DFT results

AlAs, (10-10) film, about 14 Å thick, with P for the outermost As by r2SCAN+rVV10 → IP 5.73 eV
WMo3S6Se2 (space group P3m1, trigonal) by PBE+D3(BJ) → a-axis lattice constant 3.181 Å, c-axis lattice parameter 24.48 Å
Sr4Hf2ZrTiO12 (space group P4/m) by DFT-PBEsol → ω_max(Γ) of the simulation cell 837.1 cm⁻¹
HfO2 (space group P42/nmc), (101) surface, 11.7 Å film by HSE06@PBE → IP 8.00 eV
CuNi3Zn4 (space group I4/mmm, tetragonal), Ag-for-Ni substitution (Ag_{Ni}) (next to 4 Ni and 8 Zn), 8.33% Ag doping, +1.6% biaxial strain in the (001) plane by DFT-PBEsol → average DOS within approximately ±0.4 eV of the Fermi level 0.402 states/eV per atom
anhydrous lithium hydroxide, neutral vacancy on the H sublattice (V_{H}) in a sheet, 24-atom host supercell by HSE03 (remark: doubtful) → EA 3.25 eV
(11-20) MgZnO2 surface (space group P3m1, trigonal), slab thickness = 9.8 Å by WC → IP 5.75 eV
TiTaO4 (space group I-4m2, tetragonal) by DFT-PBE → magnetic moment 0.13 μ_B/atom
(111) fcc nickel surface, slab thickness = 22.3 Å by DFT-PBE → vacuum work function 5.04 eV; vs experimental value: work function = 5.2 eV ((111) face)
(010) YSc2AlN4 surface (space group C2/m, monoclinic), slab thickness = 6.4 Å by DFT-PBE → EA 2.16 eV
SnGe2 (space group P3m1), (11-20) surface, 6.4 Å film, hydrogen-capped by DFT-PBEsol → EA 3.62 eV
InGaAlSb3 (space group P3m1), (11-20) surface, 6.7 Å film by DFT-PBEsol → IP 4.75 eV
(001) RbFeS2 surface (space group C2/c, monoclinic), slab thickness = 9.5 Å by DFT-PBEsol → largest on-site spin moment 1.997 Bohr magnetons
AsPTe3 (space group C2/m, monoclinic), free-standing 2D crystal, 2L by HSE06@PBE → calculated Eg (direct) 0.896 eV
MgSi (space group P-1), (010) surface, 17.3 Å film by DFT-PBEsol → average DOS within approximately ±0.2 eV of the Fermi level 0.310 states/eV per atom
InAlO3 (space group C2/m, monoclinic), neutral Al on the In site (Al_{In}), supercell size: 30 atoms, reference: pure elements by DFT-PBEsol (remark: doubtful: it includes the strain energy of another functional's geometry) → formation enthalpy -2.72 eV
BiSb3Se4Te2 (space group Pm, monoclinic), free-standing 2D crystal, 1 layer thick by HSE06@PBE → EA 4.48 eV
TiNbCN (space group P4/mmm), (110) surface, 8.7 Å film by LDA (VWN) → average DOS within approximately ±0.2 eV of the Fermi level 0.404 states/eV per atom
Cs3BrI2 (space group Cmmm, orthorhombic) by DFT-PBEsol → a-axis lattice constant 6.295 Å, b-axis lattice constant 18.72 Å, c-axis lattice parameter 4.431 Å
Ti4C2Te3Se (space group Amm2, orthorhombic) by DFT (LDA) → calculated bandgap energy 0.00 eV
(001) alpha-moly disilicide surface, slab thickness = 3.9 Å by DFT (LDA) (remark: doubtful: it includes the strain energy of another functional's geometry) → surface formation energy 2.75 J m-2
BaSr2Sn3O9 (space group P-3m1, trigonal) by DFT-PBE (remark: doubtful: the cell and its end members may not have kept one structure) → energy of mixing ΔE_mix (reference states: BaSnO3 and SrSnO3, both in space group Pm-3m) 1.069 meV per atom
(100) potassium aluminum tetrafluoride surface (space group I-4m2, tetragonal), slab thickness = 11.0 Å by DFT-PBE (remark: doubtful) → average nearest-neighbor distance 1.890 Å, minimum distance between any two atoms 1.696 Å
stishovite (silicon dioxide) (space group P42/mnm, tetragonal), (001) facet, slab thickness = 8.1 Å by SevenNet-l3i5 (machine-learned potential) → surface formation energy 2.42 J m-2; vs experimental value: SiO2 (phase not stated): mean surface energy = 0.307 J/m² (silica)
laitakarite (Bi4Se3), neutral vacancy on the Se sublattice (V_{Se}) (6-fold site), biaxially strained by +0.8% in the (0001) plane, supercell of 28 atoms, bismuth-rich by PBE+D3(BJ) → formation enthalpy 1.54 eV
(101) tetragonal YBa2Cu3O6 surface, slab thickness = 11.1 Å by PW91 → average DOS within approximately ±0.2 eV of the Fermi level 0.430 states/eV per atom
Sn2SSe3 (space group Pc, monoclinic), free-standing 2D crystal, 2L by HSE06@PBE (remark: doubtful) → IP 6.47 eV
(0001) 4H-elemental silver surface (space group P63/mmc, hexagonal), slab thickness = 7.0 Å by DFT-PBE (remark: doubtful: it includes the strain energy of another functional's geometry) → surface formation energy 0.75 J m-2; vs experimental value: Ag (phase not stated): mean surface energy = 1.12 J/m² (at melting point)
RuCoNi2Si8 (space group P4/mmm, tetragonal), Au-for-Ni substitution (Au_{Ni}), 1/4 substitution by PET-OMat-S (machine-learned potential) → ΔE_sub 1.61 eV
FeBi2Se4 (space group R-3m, rhombohedral) by DFT (LDA) → magnetic moment 0.57 μ_B/atom
(11-20) LiNbO3-type lithium metatantalate surface, slab thickness = 5.2 Å by r2SCAN+D3(BJ)-ATM → surface formation energy 1.35 J m-2
(100) palladium diselenide surface (space group Pa-3, cubic), slab thickness = 9.3 Å by PET-OMat-S (machine-learned potential) → surface formation energy 0.21 J m-2